With HISS, we obtain for the (0 1 0) surface of AlAu₂ (space group #36) (8.9 Å slab) a N(E) within ~0.2 eV of EF of 0.303 states/eV per atom.